First-principles data

Calculations on the etch reaction 1/2 In2O3(s) + 3 HCl(g) + 2 PEt3(g) → InCl3(PEt3)2(g) + 1.5 H2O(g) of In2O3 (bulk) (Ia-3) with HSE06-D3(BJ)//r²SCAN+rVV10 (remark: only r2SCAN+rVV10 has a lab check's verdict) yield an overall reaction energy per atom removed of -3.10 eV.

With RPBE//r²SCAN+rVV10, we obtain for the etch reaction HfF4(s) + 2 PMe3(g) → HfF4(PMe3)2(g) of HfF4 (bulk) (C2/c) (remark: only r2SCAN+rVV10 has a lab check's verdict) an overall reaction energy per atom removed of -0.27 eV.

With RPBE//r²SCAN+rVV10, we obtain for the reaction Al* + 3 F* + 2 Sn(acac)2(g) → Al vacancy + AlF(acac)2(g) + 2 SnF(acac)(g) at a top Al atom (originally bonded to 3 F and 3 O) on fluorinated α-Al2O3(0001), with 10.2 F per nm² (in a rebuilt form of the surface, 1.37 nm² cell) (remark: r2SCAN+rVV10 missed its lab check on which materials etch; the starting site has a lower form; the surface has many rebuilt forms, and lower ones may exist) an overall reaction energy per atom removed of 1.20 eV.

With HSE06-D3(BJ)//r²SCAN+rVV10, we obtain for the reaction La* + 3 F* + THF(g) → La vacancy + LaF3(THF)(g) at a top La atom (originally bonded to 9 F) on (0001) LaF3 surface (in-plane supercell area: 1.33 nm2) (remark: not checked against measurements) an overall reaction energy per atom removed of 4.85 eV.

With ωB97M-V//r²SCAN+rVV10, we obtain for the etch reaction NiCl2(s) + Hhfac(g) → NiCl(hfac)(g) + HCl(g) of NiCl2 (bulk) (R-3m) (remark: only r2SCAN+rVV10 has a lab check's verdict) an overall reaction energy per atom removed of 2.34 eV.

Calculations on the reaction Zr* + 4 F* + 2 Hacac(g) → Zr vacancy + ZrF2(acac)2(g) + 2 HF(g) at a top Zr atom (originally bonded to 6 F) on amorphous form of ZrF4 (in-plane supercell area: 1.39 nm2) with rev-vdW-DF2//r²SCAN+rVV10 (remark: r2SCAN+rVV10 missed its lab check on which materials etch; one site of one small amorphous model) yield an overall reaction energy per atom removed of 2.15 eV.

Calculations on the reaction Zn* + 2 F* + Hacac(g) → ZnF(acac)(g) + HF(g) at the added Zn atom (originally bonded to 5 F) on ZnF2(110) surface with one added formula unit of ZnF2 (in-plane supercell area: 1.65 nm2) with RPBE//r²SCAN+rVV10 (remark: r2SCAN+rVV10 missed its lab check on which materials etch) yield an overall reaction energy per atom removed of 0.45 eV.

Calculations on the reaction Hf* + 4 F* + 3 HI(g) → Hf vacancy + HfFI3(g) + 3 HF(g) at a top Hf atom (originally bonded to 5 F and 1 O) on amorphous HfO2 (6.7 F nm⁻²) (in-plane supercell area: 1.19 nm2) with r²SCAN+rVV10 (remark: this method missed its lab check on which materials etch; one patch of a glass that a learned potential made; the surface is metastable, as it has a lower form) yield an overall reaction energy per atom removed of 5.29 eV.

Calculations on the reaction Al* + 3 F* + 3 H2(g) → Al vacancy + AlH3(g) + 3 HF(g) at a top Al atom (originally bonded to 5 F) on alpha-AlF3 (01-12), 5-fold coordinated site (in-plane supercell area: 1.92 nm2) with rev-vdW-DF2//r²SCAN+rVV10 (remark: r2SCAN+rVV10 missed its lab check on which materials etch) yield an overall reaction energy per atom removed of 9.87 eV.

Calculations on the reaction Hf* + 4 F* + CO(g) → Hf vacancy + HfF4(CO)(g) at a top Hf atom (originally bonded to 6 F) on (100) HfF4 surface (in-plane supercell area: 1.52 nm2) with HSE06-D3(BJ)//r²SCAN+rVV10 (remark: not checked against measurements) yield an overall reaction energy per atom removed of 2.92 eV.

With r²SCAN+rVV10, we obtain for the etch reaction Ru(s) + 2 HCOOH(g) → Ru(HCOO)2(g) + H2(g) of Ru bulk crystal (P63/mmc) an overall reaction energy per atom removed of 3.38 eV.

With r²SCAN+rVV10, we obtain for the reaction Sr* + 2 F* + Si(CH3)3(OCH3)(g) → Sr vacancy + SrF(OCH3)(g) + SiF(CH3)3(g) at a top Sr atom (originally bonded to 7 F) on (111) SrF2 surface (in-plane supercell area: 1.29 nm2) (remark: this method missed its lab check on which materials etch) an overall reaction energy per atom removed of 6.96 eV.

With RPBE//r²SCAN+rVV10, we obtain for the reaction Al* + 3 F* + 3 Hhfac(g) → Al vacancy + Al(hfac)3(g) + 3 HF(g) at a top Al atom (originally bonded to 4 F and 2 O) on amorphous form of AlOF (after surface restructuring, in a cell of 1.39 nm²) (remark: r2SCAN+rVV10 missed its lab check on which materials etch; one site of one small amorphous model) an overall reaction energy per atom removed of 2.58 eV.

Calculations on the reaction Zn* + 2 F* + DME(g) → Zn vacancy + ZnF2(DME)(g) (DME = 1,2-dimethoxyethane) at a top Zn atom (originally bonded to 4 F and 1 O) on fluorinated wurtzite ZnO(10-10), with 11.9 F per nm² (1.34 nm² cell) with rev-vdW-DF2//r²SCAN+rVV10 (remark: not checked against measurements; the surface is metastable, as it has a lower form) yield an overall reaction energy per atom removed of 1.27 eV.

Calculations on the reaction Ga* + 3 F* + CH4(g) → Ga vacancy + GaF2(CH3)(g) + HF(g) at a top Ga atom (originally bonded to 6 F) on GaF3(01-12) surface at a six-coordinate site (in-plane supercell area: 2.01 nm2) with rev-vdW-DF2//r²SCAN+rVV10 (remark: r2SCAN+rVV10 missed its lab check on which materials etch) yield an overall reaction energy per atom removed of 4.09 eV.

Calculations on the etch reaction MgF2(s) + 2 HCOOH(g) → Mg(HCOO)2(g) + 2 HF(g) of MgF2 (bulk) (P42/mnm) with r²SCAN+rVV10 yield an overall reaction energy per atom removed of 3.48 eV.

Calculations on the etch reaction MnCl2(s) + 2 NH3(g) → MnCl2(NH3)2(g) of MnCl2 (bulk) (R-3m) with RPBE//r²SCAN+rVV10 (remark: only r2SCAN+rVV10 has a lab check's verdict) yield an overall reaction energy per atom removed of -0.54 eV.

Calculations on the reaction Sn* + 4 F* + 4 Hacac(g) → Sn vacancy + Sn(acac)4(g) + 4 HF(g) at a top Sn atom (originally bonded to 6 F) on SnF4(001) (1.65 nm² cell) with RPBE//r²SCAN+rVV10 (remark: r2SCAN+rVV10 missed its lab check on which materials etch) yield an overall reaction energy per atom removed of 3.62 eV.

With ωB97M-V//r²SCAN+rVV10, we obtain for the reaction Ga* + 3 F* + Hacac(g) → Ga vacancy + GaF2(acac)(g) + HF(g) at a top Ga atom (originally bonded to 3 F and 2 O) on fluorinated β-Ga2O3(010) with 11.6 F/nm² (in-plane supercell area: 1.37 nm2) (remark: r2SCAN+rVV10 missed its lab check on which materials etch; the surface is metastable, as it has a lower form) an overall reaction energy per atom removed of 3.79 eV.

With ωB97M-V//r²SCAN+rVV10, we obtain for the reaction Zr* + 4 F* + 2 Sn(acac)2(g) → Zr vacancy + ZrF2(acac)2(g) + 2 SnF(acac)(g) at a top Zr atom (originally bonded to already come out onto the surface, 6.4 Å from its site, and has 6 F) on ZrO2(-111) (monoclinic, fluorinated surface, 18.0 F/nm²) (after surface restructuring, in a cell of 1.33 nm²) (remark: r2SCAN+rVV10 missed its lab check on which materials etch; the surface has many rebuilt forms, and lower ones may exist; the surface is metastable, as it has a lower form) an overall reaction energy per atom removed of 1.64 eV.

With rev-vdW-DF2//r²SCAN+rVV10, we obtain for the reaction Y* + 3 F* + Si(CH3)3(OCH3)(g) → Y vacancy + YF2(OCH3)(g) + SiF(CH3)3(g) at a top Y atom (originally bonded to 8 F) on (010) YF3 surface (in-plane supercell area: 1.66 nm2) (remark: r2SCAN+rVV10 missed its lab check on which materials etch) an overall reaction energy per atom removed of 5.63 eV.

Calculations on the reaction Cu* + Hhfac(g) → Cu(hfac)(g) + 0.5 H2(g) at the added Cu atom (originally bonded to 3 Cu) on Cu(111) with a single adatom (in-plane supercell area: 1.37 nm2) with rev-vdW-DF2//r²SCAN+rVV10 (remark: not checked against measurements) yield an overall reaction energy per atom removed of 1.22 eV.

With ωB97M-V//r²SCAN+rVV10, we obtain for the reaction Sc* + 3 F* + 3 CH3OH(g) → Sc vacancy + Sc(OCH3)3(g) + 3 HF(g) at a top Sc atom (originally bonded to 5 F) on ScF3(100) at its fivefold site (1.62 nm² cell) (remark: r2SCAN+rVV10 missed its lab check on which materials etch; the vacancy's form may be peculiar to r2SCAN+rVV10) an overall reaction energy per atom removed of 7.05 eV.

Calculations on the reaction Zr* + 4 F* + HBr(g) → Zr vacancy + ZrF3Br(g) + HF(g) at a top Zr atom (originally bonded to already come out onto the surface, 6.4 Å from its site, and has 6 F) on ZrO2(-111) (monoclinic, fluorinated surface, 18.0 F/nm²) (after surface restructuring, in a cell of 1.33 nm²) with ωB97M-V//r²SCAN+rVV10 (remark: r2SCAN+rVV10 missed its lab check on which materials etch; the surface has many rebuilt forms, and lower ones may exist; the surface is metastable, as it has a lower form) yield an overall reaction energy per atom removed of 2.75 eV.

Calculations on the reaction Cu* + 2 Cl* + 2 CH3OH(g) → Cu vacancy + Cu(OCH3)2(g) + 2 HCl(g) at a top Cu atom (originally bonded to 4 Cl) on (001) CuCl2 surface (in-plane supercell area: 1.67 nm2) with rev-vdW-DF2//r²SCAN+rVV10 (remark: r2SCAN+rVV10 missed its lab check on which materials etch; a lower magnetic state may exist; its electronic state is in doubt) yield an overall reaction energy per atom removed of 4.00 eV.

Calculations on the etch reaction CdF2(s) + CH4(g) → CdF(CH3)(g) + HF(g) of CdF2 (bulk) (Fm-3m) with RPBE//r²SCAN+rVV10 (remark: only r2SCAN+rVV10 has a lab check's verdict) yield an overall reaction energy per atom removed of 1.95 eV.

With r²SCAN+rVV10, we obtain for the reaction In* + 3 F* + CO(g) → In vacancy + InF3(CO)(g) at a top In atom (originally bonded to 6 F) on InF3(01-12) (1.17 nm² cell) (remark: not checked against measurements) an overall reaction energy per atom removed of 4.52 eV.